Computed values

Within r2SCAN meta-GGA, CoGa3 [P42/mnm, no. 136] (without spin polarization) is found to have a density of 7.28 g/cm³, a cohesive energy of 3.49 eV/atom and a states at Fermi level of 0.196 per eV per atom. CuMg26O27 [I4/mmm, no. 139] was studied in r2SCAN meta-GGA, where its density equals 3.75 g/cm³, its energy above competing phases equals 11 meV/atom and its cohesive energy equals 5.21 eV/atom.